Q: What does DFT-r2SCAN give for Y2IrAgC [P4/mmm]?
A: The 450 nm reflectance is 45 %, the 550 nm reflectance is 41 %, the 633 nm reflectance is 42 % and the 650 nm reflectance is 42 %.

Q: What does DFT-r2SCAN give for Ta5VW6 [Immm, orthorhombic]?
A: The 450 nm reflectance is 51 %, the 550 nm reflectance is 51 %, the 633 nm reflectance is 54 % and the 650 nm reflectance is 56 %.

Q: What does r²SCAN+rVV10 give for Ba3Pd2Sb4 [C2/m, monoclinic]?
A: The 450 nm reflectance is 40 %, the 550 nm reflectance is 41 %, the 633 nm reflectance is 42 % and the 650 nm reflectance is 42 %.

Q: What does DFT-r2SCAN give for Ti3Ni3GeSi2 [P-62m, hexagonal]?
A: The 450 nm reflectance is 46 %, the 550 nm reflectance is 51 %, the 633 nm reflectance is 50 % and the 650 nm reflectance is 50 %.

Task: estimate the DFT-r2SCAN result for La6CoPdPt2 [R3, rhombohedral].
Answer: 450 nm reflectance 51 %, 550 nm reflectance 52 %, 633 nm reflectance 56 % and 650 nm reflectance 56 %

Q: What does DFT-r2SCAN give for Ti3MoGa4 [Pmn21, orthorhombic]?
A: The 450 nm reflectance is 49 %, the 550 nm reflectance is 51 %, the 633 nm reflectance is 52 % and the 650 nm reflectance is 52 %.

Task: estimate the r²SCAN+rVV10 result for Ag3AsSe4 [P-43m].
Answer: 450 nm reflectance 26 %, 550 nm reflectance 28 %, 633 nm reflectance 25 % and 650 nm reflectance 25 %

Task: estimate the DFT-r2SCAN result for HfRhAu [P4/nmm, tetragonal].
Answer: 450 nm reflectance 42 %, 550 nm reflectance 42 %, 633 nm reflectance 36 % and 650 nm reflectance 36 %

Task: estimate the DFT-r2SCAN result for YAgIn [P-6m2, hexagonal].
Answer: 450 nm reflectance 37 %, 550 nm reflectance 50 %, 633 nm reflectance 55 % and 650 nm reflectance 55 %

Q: What does r²SCAN+rVV10 give for La4As2PS [P2/m, monoclinic]?
A: The 450 nm reflectance is 29 %, the 550 nm reflectance is 30 %, the 633 nm reflectance is 31 % and the 650 nm reflectance is 30 %.

Q: What does DFT-r2SCAN give for YRh2Ge2 [I4/mmm]?
A: The 450 nm reflectance is 44 %, the 550 nm reflectance is 49 %, the 633 nm reflectance is 53 % and the 650 nm reflectance is 54 %.

Task: estimate the DFT-r2SCAN result for Ti5CN4 [Immm].
Answer: 450 nm reflectance 25 %, 550 nm reflectance 24 %, 633 nm reflectance 63 % and 650 nm reflectance 69 %

Q: What does DFT-r2SCAN give for ScPt2In [Cmcm, orthorhombic]?
A: The 450 nm reflectance is 43 %, the 550 nm reflectance is 48 %, the 633 nm reflectance is 55 % and the 650 nm reflectance is 57 %.

Task: estimate the DFT-r2SCAN result for Pt3CuB [R-3m].
Answer: 450 nm reflectance 48 %, 550 nm reflectance 56 %, 633 nm reflectance 62 % and 650 nm reflectance 63 %

Task: estimate the DFT-r2SCAN result for Zr4BS3 [Cmmm, orthorhombic].
Answer: 450 nm reflectance 35 %, 550 nm reflectance 49 %, 633 nm reflectance 54 % and 650 nm reflectance 55 %

Task: estimate the DFT-r2SCAN result for Zr2FeCu [Fm-3m, cubic].
Answer: 450 nm reflectance 46 %, 550 nm reflectance 46 %, 633 nm reflectance 49 % and 650 nm reflectance 49 %

Q: What does DFT-r2SCAN give for Sc3ZnN [R-3c]?
A: The 450 nm reflectance is 45 %, the 550 nm reflectance is 45 %, the 633 nm reflectance is 45 % and the 650 nm reflectance is 45 %.

Q: What does DFT-r2SCAN give for CuCo3Pd2Se8 [R3m]?
A: The 450 nm reflectance is 46 %, the 550 nm reflectance is 48 %, the 633 nm reflectance is 49 % and the 650 nm reflectance is 49 %.

Q: What does DFT-r2SCAN give for Ca3Zn2 [Immm, orthorhombic]?
A: The 450 nm reflectance is 64 %, the 550 nm reflectance is 73 %, the 633 nm reflectance is 74 % and the 650 nm reflectance is 74 %.

Task: estimate the DFT-r2SCAN result for Sr2SnGe2 [P4/mbm, tetragonal].
Answer: 450 nm reflectance 51 %, 550 nm reflectance 53 %, 633 nm reflectance 51 % and 650 nm reflectance 51 %

Q: What does r²SCAN+rVV10 give for SnTeSe4 [P2/m, monoclinic]?
A: The 450 nm reflectance is 48 %, the 550 nm reflectance is 45 %, the 633 nm reflectance is 42 % and the 650 nm reflectance is 41 %.

Task: estimate the DFT-r2SCAN result for Hf3Nb2B6 [Cmmm].
Answer: 450 nm reflectance 46 %, 550 nm reflectance 45 %, 633 nm reflectance 44 % and 650 nm reflectance 44 %

Q: What does DFT-r2SCAN give for Cu4Au5In [P4/mmm, tetragonal]?
A: The 450 nm reflectance is 54 %, the 550 nm reflectance is 67 %, the 633 nm reflectance is 79 % and the 650 nm reflectance is 81 %.

Q: What does DFT-r2SCAN give for Pd2HfGa [Pmmn, orthorhombic]?
A: The 450 nm reflectance is 49 %, the 550 nm reflectance is 51 %, the 633 nm reflectance is 51 % and the 650 nm reflectance is 51 %.